Computed values

Task: estimate the HSE06 result for Cu incorporated on the Al site in a-Al–Hf–O (25 at.% Al, 12.5 at.% Hf and 62.5 at.% O) (mean value for the sites sampled) (remark: this method failed its lab check; a learned potential made the glass).
Answer: (-1/0) defect level above the top of the valence band 1.34 eV, (-1/0) defect level below the bottom of the conduction band 4.39 eV, (-2/-1) defect level above the top of the valence band 3.91 eV and (-2/-1) defect level below the bottom of the conduction band 1.83 eV

Q: What does r²SCAN give for Ir-193 Moessbauer spectrometry of intermetallic Rh9Ir2Cu (P4/mmm)?
A: The quadrupole splitting ΔE_Q of Ir is -0.12 mm/s.

Task: estimate the r2SCAN+rVV10 result for Au-197 Moessbauer spectrometry of gold indium selenide (AuInSe2) (I-42m).
Answer: quadrupole splitting ΔE_Q of Au -5.35 mm/s, V_zz(Au) -48.4 ×10²¹ V/m² and asymmetry parameter η of the Au EFG tensor 0.51

Q: What does r²SCAN give for intermetallic Nb5Cr4Mn (P4/mmm)?
A: The Curie temperature T_C is 405 K and the magnon bandwidth is 606 meV.

Task: estimate the r²SCAN result for iridium oxide (IrO3) (P6_322).
Answer: V_zz(Ir) 10.1 ×10²¹ V/m², asymmetry parameter η of the Ir EFG tensor 0.00, Ir quadrupolar coupling constant C_Q (absolute value) 200 MHz and highest Ir NQR frequency 100 MHz

Task: estimate the r²SCAN result for intermetallic Pd3Au2In3 (P6_3/mcm).
Answer: Au quadrupolar coupling constant C_Q (absolute value) 190 MHz and highest Au NQR frequency 94.9 MHz

Task: estimate the r2SCAN with HSE06 band edges result for Fe incorporated on the Mg sublattice in MgO5Te2 (Pbcn) (under the most favorable growth conditions for the defect) (remark: further charges may be stable).
Answer: formation energy ΔE_f with the Fermi level at the center of the bandgap 0.64 eV

Task: estimate the r2SCAN with HSE06 band edges result for vanadium incorporated on the Bi sublattice in Bi6O20P4Sr (P-1) (2i site at (0.33, 0.13, 0.51), under the growth conditions most favorable for the defect).
Answer: formation energy at the VBM for charge state +2 -3.54 eV, formation energy at the VBM for charge state +1 -1.38 eV, formation energy at the VBM for charge state 0 1.10 eV, formation energy at the VBM for charge state -1 4.71 eV and formation energy at the VBM for charge state -2 9.21 eV

Task: estimate the r²SCAN result for intermetallic BaCu (Pnma).
Answer: magnetization M 0.00 μB per atom

Task: estimate the r²SCAN result for Ir-193 Moessbauer spectrometry of intermetallic Cr3Rh3Ir2 (Immm).
Answer: quadrupole splitting ΔE_Q of Ir 1.75 mm/s, V_zz(Ir) 11.4 ×10²¹ V/m² and asymmetry parameter η of the Ir EFG tensor 0.04

Task: estimate the r2SCAN+rVV10 with HSE06 band edges result for a Se monovacancy in gamma-GaSe (3a site at x = 0, y = 0, z = 0.48, growth conditions giving the lowest defect formation energy) (remark: further charges may be stable).
Answer: formation energy ΔE_f with the Fermi level at the center of the bandgap 1.73 eV

Task: estimate the HSE06 result for a vacancy of Al next to interstitial H in rhombohedral LaAlO3 (R-3c) (remark: the host may rearrange around v_Al–H_i(+2); the host may rearrange around v_Al–H_i(+1); a level of v_Al–H_i may be missing).
Answer: (+1/+2) defect level above the top of the valence band 0.66 eV and (+1/+2) defect level below the bottom of the conduction band 4.80 eV